First-principles data

When Na2NiO4Ti (space group Pmma) (element: Na) is calculated with r²SCAN, the energy above hull after full Na removal is 151 meV/atom.

We ran r²SCAN on F2MnNa2O4S (space group P-1) (element: Na) and found that its energy above hull after full Na removal is 31 meV/atom.